Simulation summary

PBEsol run on triclinic LiUO₂(BO₃) in No. 1 finished: theoretical band gap = 2.27 eV